DFT results

cubic perovskite NbSrO3, Nb 3d core electrons, reference: niobium, in space group 229
functional: DFT (r2SCAN)
XPS binding energy referenced to EF: 204.66 eV
core-level binding energy shift: 2.36 eV
initial-state contribution to the core-level shift: 2.85 eV
core-hole screening contribution to the binding energy shift: -0.49 eV

tetragonal tantalum silicide Ta2Si in I4/mcm, tetragonal, Si 2p3/2 core electrons
functional: hybrid DFT (HSE06)
XPS binding energy referenced to EF: 99.05 eV

cubic calcium indium oxide Ca6In2O in Fm-3m, cubic, O 1s core electrons, reference: IrO2, in space group 136
functional: DFT (r2SCAN)
XPS binding energy referenced to EF: 530.66 eV
core-level binding energy shift: 0.66 eV
initial-state contribution to the core-level shift: -0.14 eV
core-hole screening contribution to the binding energy shift: 0.81 eV

CaCu2Al2 in I4/mmm, Ca 2p3/2 core level
functional: hybrid DFT (HSE06)
XPS binding energy referenced to EF: 344.55 eV

CoPtO2 in R-3m, Pt 4f7/2 core level
functional: r2SCAN+U
XPS binding energy referenced to EF: 71.80 eV

cubic Fe5Al8 intermetallic in I-43m, cubic, Al 2p core electrons, reference: aluminium, in space group 225
functional: DFT (r2SCAN)
XPS binding energy referenced to EF: 72.44 eV
core-level binding energy shift: -0.26 eV
initial-state contribution to the core-level shift: -0.53 eV
core-hole screening contribution to the binding energy shift: 0.27 eV

1T-SiTe2 in P-3m1, Te 3d5/2 core level
functional: hybrid DFT (HSE06)
XPS binding energy referenced to EF: 569.05 eV

monoclinic iridium silicide Ir4Si5 in P2_1/m, monoclinic, Ir 4f core electrons, reference: iridium, in space group 225
functional: DFT (r2SCAN)
XPS binding energy referenced to EF: 60.69 eV
core-level binding energy shift: -0.11 eV
initial-state contribution to the core-level shift: -0.66 eV
core-hole screening contribution to the binding energy shift: 0.55 eV

ThSi2-type YSi2, Y 3d core electrons, reference: yttrium, in space group 194
functional: DFT (r2SCAN)
XPS binding energy referenced to EF: 156.37 eV
core-level binding energy shift: 0.57 eV
initial-state contribution to the core-level shift: 0.33 eV
core-hole screening contribution to the binding energy shift: 0.23 eV

D022 Pd3V, V 2p core electrons, reference: vanadium, in space group 229
functional: DFT (r2SCAN)
XPS binding energy referenced to EF: 511.91 eV
core-level binding energy shift: -0.19 eV
initial-state contribution to the core-level shift: 0.82 eV
core-hole screening contribution to the binding energy shift: -1.01 eV

AlZr3C2 MAX phase, Zr 3d core electrons, reference: zirconium, in space group 194
functional: DFT (r2SCAN)
XPS binding energy referenced to EF: 178.73 eV
core-level binding energy shift: -0.07 eV
initial-state contribution to the core-level shift: -0.51 eV
core-hole screening contribution to the binding energy shift: 0.44 eV

monoclinic TiGeSi in C2/c, monoclinic, Si 2p core electrons, reference: silicon, in space group 227
functional: DFT (r2SCAN)
XPS binding energy referenced to EF: 98.81 eV
core-level binding energy shift: 0.02 eV
initial-state contribution to the core-level shift: 0.47 eV
core-hole screening contribution to the binding energy shift: -0.44 eV

tetragonal titanium silicide Ti3Si in P4_2/n, tetragonal, Ti 2p core electrons, reference: titanium, in space group 194
functional: DFT (r2SCAN)
XPS binding energy referenced to EF: 453.46 eV
core-level binding energy shift: -0.34 eV
initial-state contribution to the core-level shift: -0.25 eV
core-hole screening contribution to the binding energy shift: -0.09 eV

ZrSi2-type HfGe2, Hf 4f core electrons, reference: hafnium, in space group 194
functional: DFT (r2SCAN)
XPS binding energy referenced to EF: 14.96 eV
core-level binding energy shift: 0.76 eV
initial-state contribution to the core-level shift: 0.69 eV
core-hole screening contribution to the binding energy shift: 0.07 eV

cubic lanthanum magnesium antimonide La6Mg23Sb in Fm-3m, cubic, Sb 3d5/2 core electrons
functional: hybrid DFT (HSE06)
XPS binding energy referenced to EF: 524.46 eV

orthorhombic LaPdIn2 intermetallic in Cmcm, orthorhombic, In 3d core electrons, reference: indium, in space group 139
functional: DFT (r2SCAN)
XPS binding energy referenced to EF: 443.58 eV
core-level binding energy shift: -0.32 eV
initial-state contribution to the core-level shift: -0.27 eV
core-hole screening contribution to the binding energy shift: -0.05 eV

cubic titanium tantalum nitride Ti3TaN4 in Pm-3m, cubic, Ta 4f core electrons, reference: tantalum, in space group 229
functional: DFT (r2SCAN)
XPS binding energy referenced to EF: 23.91 eV
core-level binding energy shift: 2.31 eV
initial-state contribution to the core-level shift: 2.30 eV
core-hole screening contribution to the binding energy shift: 0.01 eV

tetragonal Co4Pt intermetallic in I4/m, tetragonal, Pt 4f core electrons, reference: platinum, in space group 225
functional: DFT (r2SCAN)
XPS binding energy referenced to EF: 71.89 eV
core-level binding energy shift: 0.82 eV
initial-state contribution to the core-level shift: 0.40 eV
core-hole screening contribution to the binding energy shift: 0.42 eV

Cu3Sn3S8 in R-3m, Sn 3d core level, reference: white tin, in space group 141
functional: DFT (r2SCAN)
XPS binding energy referenced to EF: 485.91 eV
core-level binding energy shift: 1.01 eV
initial-state contribution to the core-level shift: 0.48 eV
core-hole screening contribution to the binding energy shift: 0.52 eV

CsCl-type RuSi, Ru 3d5/2 core electrons
functional: hybrid DFT (HSE06)
remark: The crystal has few states at the Fermi level, so the lifted electron may raise that level in the supercell, and the energy with it. In r2SCAN such crystals' lines lay up to 0.8 eV above those with the electron taken out
XPS binding energy referenced to EF: 278.79 eV

cubic Ti8CN7 in Fm-3m, cubic, C 1s core electrons
functional: hybrid DFT (HSE06)
XPS binding energy referenced to EF: 281.97 eV

Ba2IrO4 in I4/mmm, Ba 3d core level, reference: barium, in space group 229
functional: DFT (r2SCAN)
XPS binding energy referenced to EF: 778.85 eV
core-level binding energy shift: -1.65 eV
initial-state contribution to the core-level shift: -2.90 eV
core-hole screening contribution to the binding energy shift: 1.25 eV

tetragonal hafnium germanide Hf2Ge in I4/mcm, tetragonal, Ge 3d core electrons, reference: germanium, in space group 227
functional: DFT (r2SCAN)
XPS binding energy referenced to EF: 28.33 eV
core-level binding energy shift: -1.03 eV
initial-state contribution to the core-level shift: -0.86 eV
core-hole screening contribution to the binding energy shift: -0.17 eV

Co2FeAl in Fm-3m, Fe 2p core level, reference: LaFePO, in space group 129
functional: DFT (r2SCAN)
XPS binding energy referenced to EF: 707.97 eV
core-level binding energy shift: 1.17 eV
initial-state contribution to the core-level shift: 0.69 eV
core-hole screening contribution to the binding energy shift: 0.48 eV

CrB-type SrGe, Ge 3d5/2 core electrons
functional: hybrid DFT (HSE06)
XPS binding energy referenced to EF: 28.50 eV

Nb5Si3 in I4/mcm, Si 2p core level, reference: silicon, in space group 227
functional: DFT (r2SCAN)
XPS binding energy referenced to EF: 98.70 eV
core-level binding energy shift: -0.09 eV
initial-state contribution to the core-level shift: 0.08 eV
core-hole screening contribution to the binding energy shift: -0.17 eV

orthorhombic VRh intermetallic in Cmmm, orthorhombic, V 2p core electrons, reference: vanadium, in space group 229
functional: DFT (r2SCAN)
XPS binding energy referenced to EF: 512.79 eV
core-level binding energy shift: 0.69 eV
initial-state contribution to the core-level shift: 0.69 eV
core-hole screening contribution to the binding energy shift: 0.00 eV

B19 WIr in Pmma, Ir 4f core level, reference: iridium, in space group 225
functional: DFT (r2SCAN)
XPS binding energy referenced to EF: 60.44 eV
core-level binding energy shift: -0.36 eV
initial-state contribution to the core-level shift: -0.56 eV
core-hole screening contribution to the binding energy shift: 0.20 eV

monoclinic YSc2Fe intermetallic in P2_1/m, monoclinic, Sc 2p core electrons, reference: scandium, in space group 194
functional: DFT (r2SCAN)
XPS binding energy referenced to EF: 398.25 eV
core-level binding energy shift: -0.05 eV
initial-state contribution to the core-level shift: 0.08 eV
core-hole screening contribution to the binding energy shift: -0.13 eV

hexagonal niobium sulfide NbS in P-6m2, hexagonal, S 2p core electrons, reference: 2H-TaS2, in space group 194
functional: DFT (r2SCAN)
XPS binding energy referenced to EF: 163.71 eV
core-level binding energy shift: 2.90 eV
initial-state contribution to the core-level shift: 2.78 eV
core-hole screening contribution to the binding energy shift: 0.12 eV

orthorhombic Ru2Zn3Sn2 intermetallic in Pnma, orthorhombic, Sn 3d core electrons, reference: white tin, in space group 141
functional: DFT (r2SCAN)
XPS binding energy referenced to EF: 484.90 eV
core-level binding energy shift: 0.00 eV
initial-state contribution to the core-level shift: -0.24 eV
core-hole screening contribution to the binding energy shift: 0.24 eV

tetragonal aluminum titanium nitride AlTiN2 in P4/mmm, tetragonal, Al 2p core electrons, reference: aluminium, in space group 225
functional: DFT (r2SCAN)
XPS binding energy referenced to EF: 75.56 eV
core-level binding energy shift: 2.86 eV
initial-state contribution to the core-level shift: 1.86 eV
core-hole screening contribution to the binding energy shift: 1.00 eV